DFT results

Task: estimate the RPBE + defect scattering theory result for the Os_{Rh} defect in cubic Rh (space group #225).
Answer: residual resistivity per atomic percent in the dilute limit 0.936 μΩ cm per at.%

Task: estimate the r²SCAN-D4//ωB97X-D3(BJ) result for the gas-phase dissociative ionization e⁻ + InHBr → InBr⁺ + H + 2 e⁻ (remark: not checked against measurements).
Answer: thermochemical threshold E_th(0 K) 10.11 eV

Task: estimate the r²SCAN molecular dynamics result for one impact of a neutral 50 eV Ar atom on Si(100)-(2×1), with one Cl on each dimer atom (incident along the normal, on a line that passes 0.51 Å from Cl 1.9 Å above the top and 0.27 Å from Si at the top, slab at 0 K, depths below the host's highest atom, negative above it) (remark: one trajectory, not a mean).
Answer: nearest-neighbor distance d_NN of the projectile at 37.6 fs 2.45 Å, nearest-neighbor distance d_NN of the projectile at 62.5 fs 2.51 Å, nearest-neighbor distance d_NN of the projectile at 142.2 fs 3.07 Å, nearest-neighbor distance d_NN of the projectile at 208.2 fs 3.54 Å and nearest-neighbor distance d_NN of the projectile at 250.2 fs 3.93 Å

Task: estimate the ωB97M-V/SMD//B3LYP-D4 with 12 explicit outer waters and a learned potential's vibrations result for the aqueous conversion of [In(C3H2O4)(H2O)4]⁺ (octahedral, singlet, ligand bound by 2 carboxyl O) to [In(C3H2O4)(H2O)5]⁺ (pentagonal bipyramidal, singlet, ligand bound by 2 carboxyl O) (balanced by liquid water; ligand, in any protonation state: malonate) (remark: not checked against measurements; unsure by about 10 kJ/mol).
Answer: standard ΔG at 25 °C 15.0 kJ mol⁻¹

Task: estimate the ωB97M-V without VV10//ωB97X-D3(BJ) result for gaseous AsH(NH2) (name: amidohydridoarsenic).
Answer: electric dipole moment 1.32 D

Task: estimate the r²SCAN ΔSCF on r²SCAN+rVV10 geometries result for a surface Mo atom (bonded to 10 Mo, and to In of the adsorbate; level with the adsorbate-free surface's top heavy atom; one of 3 alike) beside intact adsorbed InMe3 on clean Mo(110) (coverage 0.89 per nm²) (remark: its lab check passed, but had no case like this; partly dissociated, with a bond stretched by over 18%; at best metastable, as a reacted form is lower).
Answer: molybdenum 3d5/2 electron binding energy below the Fermi level after calibration against a single experimental peak 227.66 eV, E_B(Mo 3d5/2) − E_B(substrate Mo 3d5/2) -0.24 eV, initial-state contribution to the Mo 3d5/2 core-level shift relative to the substrate peak -0.11 eV and ΔBE_final(Mo 3d5/2) vs. substrate peak -0.13 eV

Task: estimate the r²SCAN on r²SCAN+rVV10 geometries result for a C atom (bonded to 3 H and S) of intact adsorbed MeSH on a-HfO₂ (6.7 OH/nm²) (coverage 0.84 per nm²) (remark: one small patch, and a learned potential made the glass).
Answer: C Bader charge (ground state) -0.15 e, atoms-in-molecules (AIM) charge on C with the core vacancy present and its charge counted -1.11 e and adsorbate Bader electron gain in the core-hole state (overstates charge transfer) 0.15

Q: What does HSE06 (partly with r²SCAN force constants) + T-matrix and Boltzmann transport give for Zr on Si's site in 4H-SiC (space group P63mc) (4H polytype, quasi-cubic (k) Si site, neutral, 1e20 defects/cm³) (remark: the same calculation in r2SCAN missed its lab check; from a small supercell, whose images affect the defect strongly)?
A: The mean defect scattering rate of 2 THz phonons is 1.1 ns⁻¹, the mean defect scattering rate of 3 THz phonons is 13 ns⁻¹, the mean defect scattering rate of 4 THz phonons is 320 ns⁻¹, the mean defect scattering rate of 6 THz phonons is 130 ns⁻¹, the mean defect scattering rate of 8 THz phonons is 87 ns⁻¹ and the mean defect scattering rate of 12 THz phonons is 71 ns⁻¹.

Task: estimate the r2SCAN meta-GGA result for an H atom (neighbours In at 1.80 Å (which has 5 O), In at 2.16 Å (3 O); nearest O at 2.42 and 2.65 Å) at an O vacancy holding one H (charge -1; as H on metal; the missing O was bonded to 3 In; nearest metals In at 1.6 Å, In at 2.1 Å, In at 2.2 Å, Ga at 2.9 Å and Ga at 3.5 Å) in amorphous InGaZnO₄ quenched at 3 K/ps (remark: such values missed their lab check, which had only other elements; a learned potential made the glass; metals trap two of the electrons, and in HSE06 such forms are almost never as stable as charge +1).
Answer: ²H quadrupole coupling C_Q (eQV_zz/h) 0.052 MHz and electric-field-gradient (EFG) asymmetry η 0.23

Q: What does a mean-field microkinetic model on rev-vdW-DF2 (worse than guessing on published processes) give for thermal ALD of Al3Sc on Al/Sc-terminated Al3Sc(111) from ScCp3, then Al(CH3)3 (doses: 10 Pa for 2 s then 100 Pa for 10 s, with 5 s purges) (remark: this model missed its lab check; the precursor already loosens a ligand as it lands; the model has no sink for the precursor's carbon, so any that stays limits growth; no growth of Al3Sc, with solid C favoured; that may be false, as this functional puts deposition too far uphill)?
A: The net Al GPC at 100 °C is 0.00 atoms/nm², the net Sc GPC at 100 °C is 0.00 atoms/nm², the net Al GPC at 200 °C is 0.00 atoms/nm² and the net Sc GPC at 200 °C is 0.00 atoms/nm².

Q: What does ωB97M-V//ωB97X-D3(BJ) give for the gas-phase dissociation SnCl2(NMe2)2⁺ → SnCl2(NMe2) + NMe2⁺ (remark: not checked against measurements; a ground state's spin is unsure; the ion is taken intact, though it has a lower isomer)?
A: The energy of dissociation at 0 K is 3.14 eV.

Task: estimate the r²SCAN+rVV10 result for indium-doped Al₀.₈₃Sc₀.₁₇N, hexagonal BN-like polymorph with planarity enforced, 4.17% cation-site doping (stress-free, one quasi-random Al38Sc8In2N48 cell).
Answer: V/N_cation 21.03 Å3 and c/a axial ratio 1.262

Task: estimate the RPBE//rev-vdW-DF2 result for the reaction CH3NHCCH2* → CH2CNHCH2* + H* on Co(0001) (remark: not checked against measurements).
Answer: reaction energy at infinite separation of the adsorbed species 0.31 eV

Q: What does ωB97X-D3(BJ) give for the gas-phase adduct of GaF₃ with N₂H₄ preceding protonolysis to Ga(NH₂NH)F₂ and HF (singlet)?
A: The H–F distance (bond formed in the reaction) is 2.14 Å and the hydrogen-fluorine bond order from Mayer analysis for the bond that the reaction forms is 0.04.

Q: What does r²SCAN-D4//ωB97X-D3(BJ) give for the gas-phase dissociative ionization e⁻ + Rh(iPr-amd)(CO)2 → Rh(CO)2 + iPr-amd⁺ (rearranged) + 2 e⁻ (iPr-amd: N,N'-diisopropylacetamidinato) (remark: not checked against measurements)?
A: The thermochemical threshold E_th(0 K) is 9.66 eV.

Task: estimate the scalar-relativistic ωB97M-V result for a free pair of neutral fluorine and tantalum atoms (lowest electronic state found, relative to the separate atoms) (remark: not checked against measurements).
Answer: interaction energy ΔE_int at 0.2 Å 10263.2 eV, interaction energy ΔE_int at 0.25 Å 6286.7 eV, interaction energy ΔE_int at 0.3 Å 4065.4 eV, interaction energy ΔE_int at 0.35 Å 2698.4 eV, interaction energy ΔE_int at 0.4 Å 1852.2 eV and interaction energy ΔE_int at 0.45 Å 1312.9 eV

Task: estimate the harmonic transition-state theory on RPBE//rev-vdW-DF2 result for the reaction IrCl(CO)2* → IrCl(CO)* + CO* on Ir(111).
Answer: log10 of the rate constant of the forward reaction in s⁻¹ at 200 °C 8.9, log10 of the rate constant of the forward reaction in s⁻¹ at 300 °C 9.6, log10 of the rate constant of the forward reaction in s⁻¹ at 400 °C 10.2 and log10 of the backward rate constant in site⁻¹ s⁻¹ at 300 °C and unit coverages 6.5

Q: What does a mean-field microkinetic model on optB88-vdW//rev-vdW-DF2 (worse than guessing on published processes) give for thermal ALD of WSi2 on Si-terminated tetragonal WSi2(112) from WCl6, then Si3H8 (doses: 10 Pa for 2 s then 100 Pa for 10 s, with 5 s purges) (remark: this model missed its lab check; some by-products' volatility is assumed; saturation is unsure, as dense layers rebuild the surface; a dose's limit may be the assumed depth at some temperatures)?
A: The T_min of the ALD window (scan range 50–400 °C) is 275 °C and the upper temperature limit of the ALD window (scanned from 50 to 400 °C) is 400 °C.

Task: estimate the ωB97M-V/C-PCM//B3LYP-D4 result for the reaction of the AlN model cluster Al(OH)₂(H₂O)-NHAl(OH)₂(H₂O) with HF₂⁻ and NH₄⁺ in water that breaks the Al–N bond (3 further explicit waters, etchant at 1 mol/L, its parts already together, a path on which the metal first binds the new group) (remark: this method missed its lab check; includes the metal's uptake of water; the metal may hold too few waters; forms with a further bridge, which can be much lower, were left out).
Answer: Gibbs energy change ΔG for forming the prereaction complex from the separated reactants at 25 °C -5.8 kJ mol⁻¹, ΔG‡(TS1) vs. separated reactants (Al–F formation + H transfer, 25 °C) 23.0 kJ mol⁻¹, Gibbs free energy of the first intermediate (bond intact, new non-water ligand on the metal) relative to the separated reactants at 25 °C -36.6 kJ mol⁻¹, G(TS2) − ΣG(isolated reactants) for the Al–F bond-forming step at 25 °C -16.4 kJ mol⁻¹, G_rel of intermediate 2 after coordination of a new non-water ligand to the metal and before bond cleavage (25 °C, reference: separated reactants) -72.3 kJ mol⁻¹ and free energy of the third transition state (Al-N bond breaking) with respect to the isolated reactants at 25 °C -39.6 kJ mol⁻¹

Q: What does HSE06 on r²SCAN geometries give for a Zn atom (bonded to 4 O; to 5 O without the defect; 2.04 Å from the defect) at an O vacancy (charge 0; the missing O was bonded to 1 Ga and 3 Zn; nearest metals Zn at 1.4 Å, Ga at 1.6 Å, Zn at 2.0 Å, Zn at 2.0 Å and Ga at 3.1 Å) in amorphous oxide with a metal composition of In:Ga:Zn = 1:3:2 (remark: such values missed their lab check; a learned potential made the glass)?
A: The ⁶⁷Zn quadrupole coupling constant (C_Q) is 24.9 MHz.

Task: estimate the HSE06 hybrid DFT result for Cl on N's site in BN (space group F-43m) (charge +1, 1 unpaired electron).
Answer: d_Cl–B (3 nearest B) 1.82 Å, Cl–B bond-stretching stiffness for each of the 3 B atoms closest to Cl 8.1 eV/Å², distance between Cl and its 4th closest B neighbour 2.10 Å and Cl–B stretching force constant for the 4th nearest B atom 4.2 eV/Å²

Q: What does r2SCAN meta-GGA give for the Si adatom on Ni/Si-terminated MnP-type NiSi(010) (ideal cut) (remark: not checked against measurements; its lowest form is Si on Ni's site plus Ni adatom; this ideal face wouldn't be stable in equilibrium)?
A: The attempt frequency ν_0 (Vineyard) across [100] is 25 THz and the magnitude of the imaginary frequency at the saddle point, across [100] is 1.9 THz.

Task: estimate the ωB97M-V//ωB97X-D3(BJ) result for the gas-phase dissociative ionization e⁻ + GeMe3 → GeMe2⁺ + CH3 + 2 e⁻ (remark: not checked against measurements).
Answer: thermochemical threshold E_th(0 K) 9.85 eV

Task: estimate the rev-vdW-DF2 result for Si-terminated HfSi(210) (unit cell with b < c < a) with an adsorbed layer of CN (1.07 nm² cell) (remark: not checked against measurements; the surface itself rearranges; at best metastable in rev-vdW-DF2; may be far too high, as forms that rebuild the surface were set aside).
Answer: adlayer formation energy per adsorbate at 11.2 nm⁻², from CH₄(g), NH₃(g) and H₂(g) 2.74 eV